Computed values

compound	space group	system	experimental value	method	remark	result
Sr<sub>7</sub>GeN<sub>6</sub>	Pbcn	interstitial Ge (Ge<sub>i</sub>)	-	HSE	-	transition level above valence band (+4/+2) 0.44 eV; transition level below conduction band (+4/+2) 1.71 eV; transition level above valence band (+2/+1) 1.27 eV; transition level below conduction band (+2/+1) 0.88 eV
PtSi<sub>3</sub>As<sub>2</sub>	P1	H in an interstitial position (H<sub>i</sub>)	-	r2SCAN with HSE06 band edges	-	transition level above valence band (+1/0) 0.75 eV; transition level below conduction band (+1/0) 0.01 eV
Ga<sub>27</sub>As<sub>26</sub>N	P1	Si dopant on a Ga site (SiGa), Wyckoff position 1a (0.26, 0.52, 0.93)	-	r2SCAN with HSE06 band edges	-	transition level above valence band (+1/0) 1.06 eV; transition level below conduction band (+1/0) 0.01 eV
HfS<sub>3</sub> (hafnium trisulphide)	Cmcm	As dopant on a S site (AsS), 8g (0.2, 0.91, 0.25)	-	DD-RSH-CAM	-	transition level above valence band (+3/+2) 0.32 eV; transition level below conduction band (+3/+2) 1.78 eV; transition level above valence band (+2/+1) 0.54 eV; transition level below conduction band (+2/+1) 1.56 eV; transition level above valence band (+1/0) 1.05 eV; transition level below conduction band (+1/0) 1.05 eV
Hf<sub>2</sub>Y<sub>2</sub>O<sub>5</sub>Se<sub>2</sub>	I4/mmm	Hf vacancy (VHf)	-	r2SCAN with HSE06 band edges	further charges may be stable	transition level above valence band (-3/-4) 0.88 eV; transition level below conduction band (-3/-4) 2.22 eV
Zn<sub>4</sub>B<sub>6</sub>O<sub>13</sub>	I-43m	Mn dopant on a Zn site (MnZn)	-	r2SCAN with HSE06 band edges	-	transition level above valence band (+2/+1) 0.56 eV; transition level below conduction band (+2/+1) 4.92 eV; transition level above valence band (+1/0) 1.63 eV; transition level below conduction band (+1/0) 3.85 eV
rhombohedral samarium oxide fluoride	-	antisite O on the F sublattice (OF)	-	HSE	4f levels left out	transition level above valence band (0/-1) 1.05 eV; transition level below conduction band (0/-1) 5.19 eV
α-quartz silicon(IV) oxide	-	F–vacancy complex (FO–VO)	-	r²SCAN	-	transition level above valence band (+1/0) 4.08 eV; transition level above valence band (0/-1) 4.56 eV
orthorhombic-I ZrO2	Pbca	C on O's site, site 8c at 0.0 0.02 0.74	-	r2SCAN with HSE06 band edges	-	transition level above valence band (+4/+3) 2.66 eV; transition level below conduction band (+4/+3) 2.72 eV; transition level above valence band (-1/-2) 3.06 eV; transition level below conduction band (-1/-2) 2.31 eV
GaP (gallium monophosphide)	-	Ni dopant on a Ga site (NiGa)	GaP (F-43m): defect level above the valence band = 0.51 eV (for Ni, first acceptor, substitutional, DLTS), defect level below the conduction band = 0.82 eV (for Ni, acceptor, one of two levels), defect level above the valence band = 1.55 eV (for Ni, double acceptor (2-/-), substitutional on cation site), defect level below the conduction band = 0.82 eV (for Ni, second acceptor, substitutional, DLTS and transient capacitance)	r2SCAN with HSE06 band edges	further charges may be stable	transition level above valence band (0/-1) 0.67 eV; transition level below conduction band (0/-1) 1.60 eV; transition level above valence band (-1/-2) 1.62 eV; transition level below conduction band (-1/-2) 0.64 eV; transition level above valence band (-2/-3) 2.25 eV; transition level below conduction band (-2/-3) 0.02 eV
SnGeO4	I41md	O vacancy, site 8b at 0 0.19 0.73	-	DD-RSH-CAM	further charges may be stable	transition level above valence band (+2/0) 3.69 eV; transition level below conduction band (+2/0) 0.67 eV
Mg<sub>5</sub>BaAs<sub>4</sub>	P-3m1	Nd dopant on a Ba site (NdBa)	-	r2SCAN with HSE06 band edges	4f levels left out	transition level above valence band (+1/0) 1.37 eV; transition level below conduction band (+1/0) 0.02 eV